Calculated properties

Crystal  System  Functional  Remark  Result
Si$_4$O$_5$N$_2$/Si(001) interface  Si dangling bond (backed by three Si, a model of the Pb1 centre) with B in place of the Si near the interface, d$_{int}$ = 1.1 Å (in Si, from interface #2)  HISS  one site in one model; one charge is only metastable; the same calculation in HSE06 missed its lab check  transition level above valence band of Si (0/-1) 1.42 eV
(10$\bar{1}$0) surface of wurtzite ZnO with 6.0 HBr per nm² adsorbed on the bare surface  surface area of 1.34 nm² per cell  rev-vdW-DF2//r2SCAN+rVV10  a rebuilt layer, which a real surface needn't reach  shift of the vacuum level from the unmodified surface (against the potential deep in the slab) 1.33 eV
single gas-phase pair of neutral S and Mo atoms  lowest electronic state found, relative to the separated-atom limit  scalar-relativistic r2SCAN  not checked against measurements  interaction energy (1.8 Å apart) -1.805 eV; interaction energy (2 Å apart) -3.596 eV
indium zinc oxide (amorphous, 1 In per 2 Zn)  Zn atom (neighbours O at 1.95, 1.97, 2.02 and 2.03 Å; H at 1.68 Å; nearest metal Zn at 2.84 Å; 1.68 Å from the defect) at interstitial H (charge 0; as H on metal; nearest metals Zn at 1.7 Å, In at 2.4 Å, Zn at 2.8 Å, In at 2.9 Å and Zn at 3.1 Å)  r2SCAN  a learned potential made the glass; the structure isn't a minimum in HSE06; this form is never the stable one in HSE06  net s spin on the atom (in its PAW sphere) -0.015 electrons; net p spin on the atom (in its PAW sphere) -0.006 electrons; net d spin on the atom (in its PAW sphere) 0.112 electrons
otherwise H-covered 4H-SiC(000-1)  reaction SiHCl3(g) → SiCl3* + H* (dissociative adsorption) at two neighbouring top atoms (bare C and bare C), 0.98 nm² cell  transition-state theory on r2SCAN+rVV10  this method missed its lab check on barriers; a barrierless path may exist; a spin crossing wasn't calculated  log10 of the rate of crossing the barrier in s⁻¹ (from the gas at 1 Torr, per free site, 1100 °C) 3.4; log10 of the rate of crossing the barrier in s⁻¹ (from the gas at 1 Torr, per free site, 1350 °C) 3.4; log10 of the rate of crossing the barrier in s⁻¹ (from the gas at 1 Torr, per free site, 1600 °C) 3.4
formerly bare TiN(100) after exchanging 1.4 N per nm² for Cl at 3 Cl per N  reaction N(surface) + 3/2 Cl2(g) → 3 Cl(surface) + 1/2 N2(g), surface area of 0.71 nm² per cell  r2SCAN+rVV10  not checked against measurements  mean reaction energy (from zero up to this coverage) -5.56 eV
EtSH adsorbed on bare hexagonal La2O3(0001)  non-dissociative adsorption, θ = 0.83 nm⁻²  r2SCAN+rVV10  at best metastable, as a reacted form is lower in r2SCAN+rVV10  deformation energy of the surface 0.03 eV; deformation energy of the adsorbate 0.03 eV; interaction energy of the deformed adsorbate and surface -0.67 eV; nonlocal dispersion term of the adsorption energy -0.27 eV
gas-phase dissociative ionization e⁻ + ZrCl2(NEt2) → ZrCl(NEt2)⁺ (rearranged) + Cl + 2 e⁻  -  ωB97M-V//ωB97X-D3(BJ)  not checked against measurements  thermochemical threshold energy at 0 K 11.17 eV